First-principles data

r2SCAN with HSE06 band edges run on MoPt2Si3 on Ge(001) (remark: this method failed its lab check) finished: n-type Schottky barrier height = 0.63 eV, p-type Schottky barrier height = 0.02 eV
r2SCAN+rVV10 with HSE06 band edges run on P63/mmc Ru(10-10) on P-4m2 CdZnTe2(100) [zincblende (110)] (remark: this method failed a lab check: a barrier's change between two metals on one substrate) finished: n-type Schottky barrier height = 0.94 eV, p-type Schottky barrier height = 0.59 eV
r2SCAN+rVV10 with HSE06 band edges run on monoclinic ZrO₂(111̄) with a MoGe₂(001) overlayer (remark: this method failed a lab check: a barrier's change between two metals on one substrate) finished: n-type Schottky barrier height = 1.27 eV, p-type Schottky barrier height = 3.93 eV
r2SCAN with HSE06 band edges run on Pt₂Te₃–ZnO(0001) interface (remark: this method failed its lab check) finished: n-type Schottky barrier height = -0.41 eV, p-type Schottky barrier height = 2.91 eV
r2SCAN+rVV10 with HSE06 band edges run on SrMnO₃(100) with a PrPt₂(100) overlayer (remark: this method failed a lab check: a barrier's change between two metals on one substrate; 4f levels left out) finished: n-type Schottky barrier height = 0.01 eV, p-type Schottky barrier height = 1.94 eV
HSE06 hybrid DFT run on Sb in place of Si at the interface of Y3Si5(0001) on Si(111), 1.3×10¹⁴ per cm² (remark: a lone dopant may differ; an idealized interface; the same calculation in r2SCAN failed its lab check) finished: electron SBH = 0.06 eV, Φ_Bp = 1.09 eV
r2SCAN with HSE06 band edges run on NbB–GaN(101̄0) interface (remark: this method failed its lab check) finished: n-type Schottky barrier height = 0.85 eV, p-type Schottky barrier height = 2.30 eV
r2SCAN with HSE06 band edges run on Ti₃SiC₂–GaN(0001) interface (remark: this method failed its lab check) finished: n-type Schottky barrier height = 2.09 eV, p-type Schottky barrier height = 1.06 eV [lab value: Ti3SiC2 on GaN: Schottky barrier for holes 0.7 eV (p-type; sputtered Ti-Si-C film annealed at 1073 K to form Ti3SiC2, current-voltage)]
r2SCAN with HSE06 band edges run on YAg–Ge(111) interface (remark: this method failed its lab check) finished: n-type Schottky barrier height = 0.30 eV, p-type Schottky barrier height = 0.35 eV
r2SCAN with HSE06 band edges run on VB2 on β-Ga2O3(001) (remark: this method failed its lab check) finished: n-type Schottky barrier height = 0.20 eV, p-type Schottky barrier height = 3.99 eV
r2SCAN with HSE06 band edges run on Ni₂Si–Si(111) interface, with Ir segregated at the interface (remark: this method failed its lab check) finished: n-type Schottky barrier height = 0.39 eV, p-type Schottky barrier height = 0.73 eV
r2SCAN with hybrid band edges run on Y₂Zr₂O₇ on a 4H-SiC substrate (remark: a learned potential made the glass; this method failed a lab check: barrier for electrons) finished: CBO (insulator minus the semiconductor) = 0.149 eV
r2SCAN with HSE06 band edges run on YPt₃–InGaAs₂(001) interface (remark: this method failed its lab check) finished: n-type Schottky barrier height = -0.07 eV, p-type Schottky barrier height = 0.58 eV
r2SCAN with HSE06 band edges run on CrB on Ga2AsSb(001) (remark: this method failed its lab check) finished: n-type Schottky barrier height = 0.28 eV, p-type Schottky barrier height = 0.13 eV
r2SCAN+rVV10 with HSE06 band edges run on Zn₃Mo₂O₉(102̄) with a Co₂Si(100) overlayer (remark: this method failed a lab check: a barrier's change between two metals on one substrate) finished: n-type Schottky barrier height = 1.52 eV, p-type Schottky barrier height = 2.88 eV
HSE06 hybrid DFT run on magnesium replacing gallium or indium at the interface of TiN(001) on In₀.₅Ga₀.₅As(001), 2D concentration of 1.44×10¹⁴ atoms per cm² (remark: the Fermi level reaches a band edge; an idealized interface; the same calculation in r2SCAN failed its lab check on Si and Ge) finished: electron SBH = 0.72 eV, Φ_Bp = -0.09 eV
r2SCAN with HSE06 band edges run on NbB₂–AlAs(001) interface (remark: this method failed a lab check: a barrier's change between two contacts on one III–V crystal; this method failed a lab check: a barrier's change between two nitrides or other such compounds on Si or Ge) finished: n-type Schottky barrier height = 0.84 eV, p-type Schottky barrier height = 1.15 eV
r2SCAN+rVV10 with HSE06 band edges run on pseudobrookite-type Ta₃N₅(110) covered by TiN(001) finished: n-type Schottky barrier height = 0.24 eV
r2SCAN+rVV10 with HSE06 band edges run on β-NaFeO2-type LiGaO₂(010) covered by Pd(111) finished: n-type Schottky barrier height = 2.21 eV
r2SCAN+rVV10 with HSE06 band edges run on Ag(001) on Al2O3(0001) (corundum structure) finished: n-type Schottky barrier height = 4.95 eV [lab value: Ag on Al2O3: Schottky barrier for electrons 2.71 eV (film, 77 K, 2.5 nm thermally grown AlOx tunnel barrier, Fowler-Nordheim tunnelling onset)]
r2SCAN with HSE06 band edges run on Rh–ZnO(0001) interface (remark: this method failed its lab check) finished: n-type Schottky barrier height = 0.73 eV, p-type Schottky barrier height = 1.77 eV
r2SCAN with HSE06 band edges run on ZrNi3 on AlGaN2(10-10) (remark: this method failed its lab check) finished: n-type Schottky barrier height = 2.08 eV, p-type Schottky barrier height = 2.10 eV
r2SCAN+rVV10 with HSE06 band edges run on La₂Hf₂O₇(110) with a Hf₂Si(101) overlayer (remark: this method failed a lab check: a barrier's change between two metals on one substrate) finished: n-type Schottky barrier height = 1.73 eV, p-type Schottky barrier height = 4.17 eV
r2SCAN with HSE06 band edges run on CaSi–Si(001) interface, with La segregated at the interface (remark: this method failed its lab check) finished: n-type Schottky barrier height = 0.39 eV, p-type Schottky barrier height = 0.73 eV